First-principles data

fluorinated m-HfO₂(-111) with 18.3 F/nm², ligand transfer F* + GaCl3 → Cl* + GaFCl2, which hands Cl to a top Hf atom (originally bonded to 5 F and 3 O), lateral cell area of 1.31 nm² by r²SCAN+rVV10 (remark: this method missed its lab check on barriers; a higher saddle may lie on the way; other bonds change too; the starting site has a lower form; the surface is metastable, as it has a lower form) -> intrinsic activation energy (relative to the adsorbed reactant) 0.71 eV, energy of the TS referenced to the separated reactants -0.29 eV, reverse activation energy from the adsorbed products 0.29 eV, overall barrier including desorption (largest rise from any state to a later one) 1.77 eV
clean Si0.5Ge0.5(001)-2×1, strained to the lattice of Si (−2.0%), reaction Ge (adatom) + Si (top layer) → Ge (top layer) + Si (adatom) (an adatom's exchange into the top layer), 2.36 nm² cell by r²SCAN+rVV10 (remark: not checked against measurements; one random arrangement of the alloy) -> activation energy barrier (E_a) 1.17 eV, ΔE‡_rev 0.88 eV
Si(100)-(2×1), with one H on each dimer atom, reaction Si-H* + Mo(PhEt)2 → Si-Mo(PhEt)(PhEt·H)* (Mo(PhEt)2 = bis(ethylbenzene)molybdenum), 1.18 nm² cell by r²SCAN+rVV10 (remark: this method missed its lab check on barriers; a lower path may exist; an electron probably moves on adsorption; crowded by its periodic images; the saddle may be that of another motion) -> E_a from the adsorbed state 1.48 eV
amorphous-phase Hf₂Si₂O₅N₂, reaction Si-O + HF → Si-F + H-O of one molecule with one Si-O bond, at the bond with the lowest-energy activated complex found by PBE0-D3(BJ) on r²SCAN+rVV10 geometries (remark: barely checked against measurements; a learned potential made the glass; probably about 0.2 eV too low, to judge by coupled cluster on molecules; the search is unsure in glasses with a metal; the molecule may have easier ways to react; the attacked bond doesn't fully break; includes the molecule's move from another atom, where it may react more easily) -> activation energy E_a from the lowest-energy pre-reaction state at the bond 0.07 eV
a-SiO₂ surface, F surface density 4.1 nm⁻², ligand transfer F* + Si(CH3)4 → CH3* + SiF(CH3)3, which hands CH3 to a top Si atom (originally bonded to 3 O and 1 F), lateral cell area of 1.45 nm² by ωB97M-V//r²SCAN+rVV10 with a CCSD(T) cluster correction (remark: r2SCAN+rVV10 missed its lab check on barriers; one patch of a glass that a learned potential made) -> intrinsic activation energy (relative to the adsorbed reactant) 2.85 eV, energy of the TS referenced to the separated reactants 2.34 eV, reverse activation energy from the adsorbed products 2.89 eV, overall barrier including desorption (largest rise from any state to a later one) 2.85 eV
W(110) bearing 0.9 terrace F per nm², etch step *WF + *F → WF2(g) (the W is an adatom, and takes F from the terrace), lateral cell area of 1.13 nm² by rev-vdW-DF2//r²SCAN+rVV10 (remark: not checked against measurements) -> forward activation energy 0.49 eV, reverse activation energy from the adsorbed products 0.72 eV
Ge(100)-(2×1) with H-Ge-Ge-H surface dimers, reaction Ge-H* + HfCl4 → Ge-HfCl3* + HCl (ligand exchange on a hydrogen-ended surface), 1.28 nm² slab cell by ωB97M-V//r²SCAN+rVV10 (remark: not checked against measurements) -> activation barrier from the adsorbed state 1.71 eV, apparent barrier referenced to separated reactants 1.04 eV, reverse activation energy from the adsorbed products 0.32 eV, overall energy barrier including desorption (largest rise from any state to a later one) 1.79 eV
CaF₂ surface with (111) orientation, ligand transfer F* + BCl3 → Cl* + BFCl2, which hands Cl to a top Ca atom (originally bonded to 7 F), lateral cell area of 1.52 nm² by r²SCAN+rVV10 (remark: this method missed its lab check on barriers; a lower path may exist; the saddle may be that of another motion) -> intrinsic activation energy (relative to the adsorbed reactant) 0.32 eV, energy of the TS referenced to the separated reactants -1.04 eV, reverse activation energy from the adsorbed products 0.11 eV, overall barrier including desorption (largest rise from any state to a later one) 0.56 eV
surface-fluorinated β-Ga₂O₃(010), 11.6 F nm⁻², ligand transfer F* + Hacac → acac* + HF, which hands acac to a top Ga atom (originally bonded to 3 F and 2 O), lateral cell area of 1.37 nm² by r²SCAN+rVV10 (remark: this method missed its lab check on barriers; a lower path may exist; the saddle may be that of another motion; the surface is metastable, as it has a lower form) -> intrinsic activation energy (relative to the adsorbed reactant) 0.91 eV, energy of the TS referenced to the separated reactants -1.15 eV, reverse activation energy from the adsorbed products 0.46 eV, overall barrier including desorption (largest rise from any state to a later one) 1.21 eV
amorphous Al₂O₃ surface bearing 7.2 OH groups per nm², reaction O-H* + HfCp2Me2 → O-Hf(C5H5)Me2* + CpH (HfCp2Me2 = bis(cyclopentadienyl)dimethylhafnium), lateral cell area: 1.11 nm² by HSE06-D3(BJ)//r²SCAN+rVV10 (remark: r2SCAN+rVV10 missed its lab check on barriers; a lower path may exist; includes a surface proton's move; one patch of a glass that a learned potential made; the slab has a lower form) -> E_a from the adsorbed state 0.84 eV
clean (0001) surface of ruthenium, reaction [C6H6N]* + Ru(cymene)(chd) → [C6H6N]Ru(cymene)* + chd (Ru(cymene)(chd) = (1,3-cyclohexadiene)(p-cymene)ruthenium) at a full inhibitor layer of aniline (bound by aniline → C6H6N* + ½ H2; 1.9 per nm²), less one molecule per cell,, lateral cell area: 1.57 nm² by optB88-vdW//r²SCAN+rVV10 (remark: not checked against measurements; crowded by its periodic images; from a constrained structure, not a true saddle) -> E_a from the adsorbed state 1.34 eV
β-Si₃N₄(0001) with 6.0 OH/nm² and 6.0 NH/nm², reaction MoF6 → MoF5* + F* (opening one of the surface's Si-N bonds), lateral cell area: 1.50 nm² by optB88-vdW//r²SCAN+rVV10 (remark: r2SCAN+rVV10 missed its lab check on barriers; a lower path may exist; includes a surface proton's move; other bonds change too; the slab has a lower form) -> E_a from the adsorbed state 2.82 eV
bare Cu(111), reaction C2H3O2* + NH3 → AcOH + NH2* at a full inhibitor layer of acetic acid (bound by AcOH → C2H3O2* + ½ H2; 6.7 per nm²), 1.48 nm² cell by RPBE//r²SCAN+rVV10 (remark: r2SCAN+rVV10 missed its lab check on layers' densities and losses; includes a rearrangement of the surface; other bonds change too) -> E_a from the adsorbed state 0.42 eV
hydroxylated MgO(111) with 13.1 bridging OH per nm², reaction OH* + MeSO3H → O3SMe* + H2O (surface group's replacement), 0.91 nm² slab cell by r²SCAN+rVV10 (remark: not checked against measurements; a higher saddle may lie on the way; a lower path may exist; the saddle covers only a later part of the step; the saddle may be that of another motion) -> activation barrier relative to the start of the reaction pathway 0.99 eV, apparent barrier referenced to separated reactants -0.66 eV, reverse activation energy from an intermediate 1.07 eV
clean (110) surface of molybdenum, reaction C2H5O* + H2O → EtOH + OH* at a full inhibitor layer of ethanol (bound by EtOH → C2H5O* + ½ H2; 5.9 per nm²), lateral cell area: 1.54 nm² by r²SCAN+rVV10 (remark: this method missed its lab check on layers' densities and losses; a barrierless path may exist; includes a rearrangement of the surface; the reference surface relaxed to a lower form) -> E_a from the adsorbed state 0.04 eV
(111)-oriented bixbyite In₂O₃ with a clean surface, ligand transfer O* + CCl4 → O-CCl3* + Cl*, which hands Cl to a top In atom (originally bonded to 5 O), lateral cell area of 1.78 nm² by rev-vdW-DF2//r²SCAN+rVV10 (remark: not checked against measurements; a lower path may exist; the ligand ends on another atom) -> intrinsic activation energy (relative to the adsorbed reactant) 0.55 eV, energy of the TS referenced to the separated reactants -0.11 eV, activation barrier in the reverse direction 2.49 eV, overall barrier height, max(E_j − E_i) for state j after state i 0.55 eV